Calculated properties

When hafnium tungsten carbide (HfWC₂) (space group P6₃/mmc) is calculated with r²SCAN, the ρ is 14.35 g cm⁻³, the E_coh per atom is 8.00 eV/atom and the density of states at the Fermi energy is 0.025 per eV per atom.
We ran PBEsol on cesium scandium zirconium nitride (CsSc₃Zr₂N₆) (space group P3̄m1) and found that its ρ is 5.64 g cm⁻³ and its formation energy ΔE_cp relative to the most competing phases is 62 meV/atom.